Compound; Symmetry; Method; Theoretical band gap [eV]
CaSWO6; P3; HSE06; 4.5